DFT results

LaGeSi (P-3m1) by LDA => average volume per atom 22 Å³ per atom